| compound | symmetry | method | remark | magnetic moment per atom [μB per atom] |
|---|---|---|---|---|
| PtTiTe$_4$ | P2/m | r²SCAN | the magnetic order is undecided | 0.02 |